Computed values

monoclinic OSi10Sr10 [C2/m, no. 12] was studied in r²SCAN, where its lattice constant a equals 18.52 Å, its lattice constant b equals 12.87 Å and its lattice constant c equals 4.839 Å.

Within r²SCAN, hexagonal CoSiV [P63mc, no. 186] is found to have a lattice constant a of 3.846 Å and a lattice constant c of 5.687 Å.

Within r²SCAN+D3(BJ), monoclinic HfSTe [P2/m, no. 10] is found to have a lattice constant a of 6.522 Å, a lattice constant b of 3.771 Å, a lattice constant c of 6.557 Å, a density of 7.009 g/cm³, a mean distance to the nearest neighbour of 2.651 Å and a β of the conventional cell of 96.56 °.

A substitutional Hf impurity at the Ta site (Hf_Ta) in cubic FeRuScTa [F-43m, no. 216] (1 in every 8 substituted) was studied in r²SCAN, where its lattice constant a equals 6.247 Å, its mean distance from the doped site to its 8 nearest neighbours equals 2.746 Å and its change in volume per atom equals 0.635 %.

monoclinic Al4As6GaIn [Cm, no. 8] was studied in r²SCAN, where its lattice constant a equals 7.026 Å, its lattice constant b equals 12.20 Å, its lattice constant c equals 4.065 Å, its density equals 4.336 g/cm³, its mean distance to the nearest neighbour equals 2.465 Å and its mean distance from In to its 4 nearest neighbours equals 2.615 Å.

Within r²SCAN, a substitutional Hg impurity at the Zn site (Hg_Zn) in stannite-type copper zinc tin sulfide (1 in every 4 substituted) is found to have a lattice constant a of 5.447 Å, a lattice constant c of 10.88 Å, a mean distance from the doped site to its 4 nearest neighbours of 2.543 Å and a change in volume per atom of 1.911 %.

A substitutional Cl impurity at the Te site (Cl_Te) (site 4 of 4) in triclinic Pb7SSe2Te4 [P1, no. 1] (1 in every 8 substituted) was studied in GGA-PBEsol, where its lattice constant a equals 4.441 Å, its lattice constant b equals 9.894 Å, its lattice constant c equals 10.82 Å, its mean distance from the doped site to its 6 nearest neighbours equals 3.210 Å and its change in volume per atom equals -0.529 %.

Within r²SCAN, a substitutional Ag impurity at the Ti site (Ag_Ti) in tetragonal MoSbTi2 [P4/mmm, no. 123] (1 in every 16 substituted) is found to have a lattice constant a of 3.448 Å, a lattice constant c of 5.842 Å, a mean distance from the doped site to its 14 nearest neighbours of 3.055 Å and a change in volume per atom of 0.604 %.

Within r²SCAN, Ba2ZrFeO6 [I4/mmm] is found to have a lattice constant a of 5.749 Å and a lattice constant c of 8.130 Å.

monoclinic ordered Cd0.5Hg0.25Zn0.25Te [Pm, no. 6] was studied in r²SCAN, where its lattice constant a equals 7.480 Å, its lattice constant b equals 4.540 Å and its lattice constant c equals 7.900 Å.

orthorhombic Ag6AlCu5 [Amm2, no. 38] was studied in r²SCAN, where its lattice constant a equals 8.974 Å, its lattice constant b equals 2.794 Å and its lattice constant c equals 14.14 Å.

ThRuSi3 [I4mm] was studied in r²SCAN, where its lattice constant a equals 4.227 Å, its lattice constant c equals 9.907 Å, its density equals 7.831 g/cm³, its mean distance to the nearest neighbour equals 2.503 Å and its shortest distance between two atoms equals 2.350 Å.

Within r²SCAN+rVV10, a substitutional Pb impurity at the Te site (Pb_Te) (next to 3 As) in trigonal As2Ge2Te5 [P-3m1, no. 164] (doped with 20% lead) is found to have a lattice constant a of 4.117 Å, a mean distance from the doped site to its 3 nearest neighbours of 2.749 Å and a change in volume per atom of -0.880 %.

A substitutional Lu impurity at the Cd site (Lu_Cd) in cubic CdO (cadmium(II) oxide) [Fm-3m, no. 225] (doped with 25% lutetium) was studied in r²SCAN, where its lattice constant a equals 4.779 Å and its mean distance from the doped site to its 6 nearest neighbours equals 2.390 Å.

Within GGA-PBEsol, tetragonal F2RuY2 [I4/mmm, no. 139] is found to have a lattice constant a of 3.485 Å, a lattice constant c of 13.02 Å, a density of 6.654 g/cm³, a mean distance to the nearest neighbour of 2.485 Å and a shortest distance between two atoms of 2.364 Å.

rhombohedral BaRh2Sb [R-3m, no. 166] was studied in r²SCAN, where its lattice constant a equals 4.521 Å, its lattice constant c equals 16.77 Å, its density equals 7.805 g/cm³, its mean distance to the nearest neighbour equals 2.797 Å and its shortest distance between two atoms equals 2.648 Å.